DFT results

DFT (PBEsol) run on Co3NiCu (space group R3m), -1.6% uniaxial strain along [0001] finished: mean atomic volume = 10.5 Å3/atom
MACE-MPA-0 (machine-learned potential) run on HfTiV2O8 (space group Imm2) finished: mean atomic volume = 11.1 Å3/atom
r2SCAN+rVV10 run on Al3B4N7 (space group Cm), at 8 GPa finished: mean atomic volume = 9.3 Å3/atom
PBE+D3(BJ) run on PbGeP2 (space group P3m1), (0001) plane strained biaxially by -2.4% finished: mean atomic volume = 25.8 Å3/atom
MACE-MPA-0 (machine-learned potential) run on HfZrN2 (space group P3m1), under an applied pressure of 3 GPa finished: mean atomic volume = 11.8 Å3/atom
PET-OMat-S (machine-learned potential) run on LaYIn2O6 (space group P4/mmm), at 1.5 GPa finished: mean atomic volume = 14.1 Å3/atom
vdW-DF-C09 run on MnBr2 (space group C2/m) finished: mean atomic volume = 25.1 Å3/atom
PET-MAD-S 1.6 (machine-learned potential) run on Ge2SiC (space group Pmm2), under an applied pressure of 9 GPa finished: mean atomic volume = 15.6 Å3/atom
DFT (PBEsol) run on CoAg (space group P-6m2) finished: mean atomic volume = 13.8 Å3/atom
DFT (PBE) run on InGaNAs (space group R3m), +2% uniaxial strain along [0001] finished: mean atomic volume = 19.9 Å3/atom
DFT (PBEsol) run on SrCaTa2O6 (space group I-42m), (110) plane strained biaxially by +1.5% finished: mean atomic volume = 12.9 Å3/atom
PET-OMAD-S (machine-learned potential) run on Li6PBi (space group P-6m2), -0.75% biaxial strain in the (0001) plane finished: mean atomic volume = 17.2 Å3/atom